Simulation summary

- U<sub>2</sub>Ba<sub>4</sub>Sb<sub>3</sub>S<sub>3</sub> (#187): r²SCAN crystal density 5.97 g/cc, signed distance to the hull of all other phases (positive above) 44 meV per atom, E<sub>coh</sub> per atom 4.58 eV per atom, D(E<sub>F</sub>) 0.31 per eV per atom
- Mo<sub>3</sub>V<sub>2</sub>C<sub>5</sub> (#194): PBE ΔH<sub>f</sub> -0.2 eV per atom
- Be<sub>2</sub>BaAs<sub>2</sub> (#140): r²SCAN crystal density 4.28 g/cc, signed distance to the hull of all other phases (positive above) 58 meV per atom, E<sub>coh</sub> per atom 3.80 eV per atom
- Mo<sub>3</sub>LiSe<sub>3</sub> (#12): HSE06 calculated direct band gap 0.37 eV
- ScRu2 (Fd-3m): r²SCAN volume 16 Å³ per atom
- TcMnCl<sub>5</sub> (#12): r2SCAN+U+rVV10 crystal density 3.37 g/cc, signed distance to the hull of all other phases (positive above) 41 meV per atom
- SnPtZr (#216): PBE0 ΔH<sub>f</sub> -1.3 eV per atom
- CuEuP (#194): r²SCAN magnetization M 2.3 μB per atom
- Pt<sub>2</sub>B (#7), no spin: r²SCAN ΔH<sub>f</sub> -0.3 eV per atom
- CsVCl2F (C2/m): r2SCAN+rVV10 ΔH<sub>f</sub> -2.4 eV per atom
- Cr<sub>5</sub>TlTe<sub>6</sub>Se<sub>2</sub> (#12): PBE crystal density 6.41 g/cc, signed distance to the hull of all other phases (positive above) 15 meV per atom, E<sub>coh</sub> per atom 3.30 eV per atom, D(E<sub>F</sub>) 0.24 per eV per atom
- RhSc<sub>3</sub>FeAg<sub>3</sub>O<sub>9</sub> (#25): r2SCAN+U magnetization M 0.0 μB per atom
- SiI3F5 (Cm): r2SCAN+D4 volume 26 Å³ per atom
- AsF<sub>3</sub> (#159): r2SCAN+D4 magnetization M 0.0 μB per atom
- NZP-type SrZr<sub>4</sub>P<sub>6</sub>O<sub>24</sub>: diffusion Monte Carlo on cohesion (with LDA's fixed nodes) atomisation energy per atom calculated with diffusion QMC 6.15 eV per atom
- Yb<sub>2</sub>SiO<sub>4</sub> (#70): r²SCAN crystal density 7.79 g/cc, E<sub>coh</sub> per atom 6.08 eV per atom, D(E<sub>F</sub>) 0.17 per eV per atom
- NiPb<sub>2</sub>SrO<sub>6</sub> (#146): r2SCAN+U ΔH<sub>f</sub> -1.5 eV per atom
- YCeAs (#139): r²SCAN volume 24 Å³ per atom
- C15b Laves phase Ni<sub>4</sub>MgCa: r²SCAN crystal density 5.93 g/cc, signed distance to the hull of all other phases (positive above) 7 meV per atom, E<sub>coh</sub> per atom 3.87 eV per atom, D(E<sub>F</sub>) 0.71 per eV per atom
- Mg2Te (I-4m2): r2SCAN+rVV10 magnetization M 0.0 μB per atom
- S<sub>2</sub>I (#50): r2SCAN+D4 calculated direct band gap 1.83 eV
- FeCu<sub>3</sub>Ba<sub>4</sub>O<sub>8</sub> (#131): a study of an altermagnet's splitting in HSE06 (with r2SCAN's k-mesh correction) (remark: from a coarse k-mesh) mean altermagnetic spin-splitting energy calculated with the HSE06 hybrid functional 0.030 eV
- Cs<sub>3</sub>NiO<sub>6</sub> (#5): r2SCAN+U crystal density 3.96 g/cc, signed distance to the hull of all other phases (positive above) 38 meV per atom
- ErGe2Ni2 (I4/mmm): PBE (remark: 4f moments left out) magnetization M 0.0 μB per atom